1. CsBr [Pm3̄m], at the lattice parameters of TlBr: r2SCAN meta-GGA hole eff. mass (directional harmonic avg.) 0.838 mₑ, shear modulus (VRH average) 21.42 GPa, Hill Young's modulus E_H 55.64 GPa, C11 63.72 GPa, C12 37.37 GPa [experiment: unstrained CsBr (CsCl structure, Pm-3m): Young's modulus = 22.39 GPa (polycrystal, 298 K, Voigt-Reuss-Hill average of single-crystal constants, from single-crystal elastic constants); unstrained CsBr (cubic, Pm-3m): shear modulus = 8.8 GPa (polycrystal, 293 K)]
2. InGaAlAs₃ [Imm2]: DFT (PBE) (remark: doubtful: the gap is so narrow that the bands may be inverted) hole eff. mass (directional harmonic avg.) 0.066 mₑ
3. ZrSiC₂ [R3m]: DFT (PBEsol) hole eff. mass (directional harmonic avg.) 0.800 mₑ
4. tetragonal PbTiO₃ [P4mm], 8 GPa: AM05 (remark: doubtful) hole eff. mass (directional harmonic avg.) 0.407 mₑ
5. wurtzite CdSe: DFT (PBE) hole eff. mass (directional harmonic avg.) 0.196 mₑ [experiment: hole mass = 0.6 m_e]
6. CdZnGa₄O₈ [F4̄3m], (110) biaxial strain, ε = -1.2%: DFT (PBEsol) (remark: doubtful) hole eff. mass (directional harmonic avg.) 1.899 mₑ
7. HfSiO₄ [Fmmm], -2.4% [010] uniaxial strain: optB88-vdW hole eff. mass (directional harmonic avg.) 1.843 mₑ
8. Sr₂HfZrO₆ [C2/m]: optB88-vdW (remark: doubtful) hole eff. mass (directional harmonic avg.) 2.286 mₑ